## NiSi(010) (clean surface, Pnma indexing, b = shortest axis), surface Ni atom (bonded to 4 Si, and to Cl of the adsorbate; 0.1 Å above the adsorbate-free surface's top heavy atom; one of 2 alike) beside intact adsorbed MoCl5, adsorbed at an areal density of 0.89/nm²
PBEsol ΔSCF on r²SCAN+rVV10 geometries results
remark: its lab check passed, but had no case like this; the thin slab distorts; the surface is metastable, as it has a lower form; partly dissociated, with a bond stretched by over 18%; its calibration, in a metal, may not carry over; at best metastable, as a reacted form is lower
core-level Ni 2p3/2 binding energy (from the Fermi level, calibrated to one measured line): 852.81 eV

## bare NiAl (110) substrate, surface Ni atom (bonded to 5 Al and 4 Ni, and to Cl of the adsorbate; 0.2 Å below the adsorbate-free surface's top heavy atom; one of 2 alike) beside reacted ClF3 (split into Cl (on Al and Ni) and 3 × F (on Al)), adsorbed at an areal density of 1.08/nm²
RPBE ΔSCF on r²SCAN+rVV10 geometries results
remark: its lab check passed, but had no case like this; other products may be lower
core-level Ni 2p3/2 binding energy (from the Fermi level, calibrated to one measured line): 852.31 eV
core-level Ni 2p3/2 binding-energy shift (relative to the substrate's own line): -0.57 eV